MgCd2Te3 (#9); r2SCAN; density: 5.03 g/cm³; energy above competing phases: 2 meV/atom; cohesive energy: 2.51 eV/atom
Ca12Fe4GaAl3Zr8Si4O48 (C2); r²SCAN+U; largest atomic moment: 3.78 μB; magnetisation: 0.00 T; lead of parallel spins over the best other order: -9 meV per magnetic atom
Ba2MgTeO6 (#225); HSE06; computed band gap: 3.9 eV
RbPd4S2 (010) (#65); r2SCAN; adsorption energy of C by r2SCAN: 2.893 eV; adsorption energy of CH3 by r2SCAN: 1.37 eV; adsorption energy of C less that of CH3 by r2SCAN: 1.53 eV
Ra4CoO6 (#167); r²SCAN+rVV10; shear modulus: 38 GPa; Young's modulus: 98 GPa
Ca4BiBr5 (#65); r²SCAN+rVV10; density: 3.88 g/cm³; energy above competing phases: 50 meV/atom; cohesive energy: 3.84 eV/atom
Ti3GaC (#63), dilute Bi impurity; r2SCAN; heat of solution of Bi: -0.64 eV; heat of solution of Bi at saturation: 0.04 eV; change of volume by one atom of Bi: 8.2 Å³
α-ZnP2 (P43212); the study of doping limits (r²SCAN, against HSE06's band edges); n-type doping limit below the conduction-band bottom: -0.36 eV; p-type doping limit above the valence-band top: -0.32 eV
MnFe2Co3 (#123), compare: elements; PBEsol; volume in PBEsol: 11.13 Å³ per atom; formation energy in PBEsol: 0.011 eV per atom; largest moment on an atom in PBEsol: 2.93 μB
Cd2Pb2As3N (#5); r²SCAN+rVV10 (remark: with most of the surface rearranged); elongation of the equilibrium shape: 1.04; flatness of the equilibrium shape: 1.169; share of the equilibrium shape on its main form of face: 22 %; mean surface energy of the equilibrium shape: 0.49 J/m²; formation energy of a 5 nm particle: 0.257 eV per atom; sphericity of the equilibrium shape: 0.94
Ba6PtTi5O18 (P3m1); an optimally tuned hybrid with spin-orbit coupling; computed band gap: 3.7 eV
BaLaBi2S6 (#14); r²SCAN+rVV10; shear modulus: 28 GPa; Young's modulus: 72 GPa